Simulation summary

- Al5Co2Ti [I4/mmm, #139], neutral cobalt-on-aluminum antisite defect (Co_Al) (12-fold site), calculated in a cell of 32 atoms: DFT-r2SCAN DOS near EF (about ±0.4 eV) 0.490 states/eV per atom, electron spin polarization in an energy window around EF -1.88 %, total spin magnetic moment of the cell 1.319 μ_B, largest local spin magnetic moment μ_spin 1.870 μ_B
- Mn3Ge [Pm-3m, #221], gold dopant on a germanium site (Au_Ge), 1 out of 8: DFT-HSE06 (remark: doubtful: it includes the strain energy of another functional's geometry) substitution energy E_sub 0.70 eV
- SrBaSi(100) surface [Pnma, #62], t_film = 12.6 Å: DFT-PBEsol electron affinity 1.74 eV
- Sr3TiAl2O9 [P-3m1], neutral Sr vacancy (site 2 of 2), 45-atom cell, from the pure elements: r²SCAN+rVV10 (remark: doubtful: it includes the strain energy of another functional's geometry) E_form 10.44 eV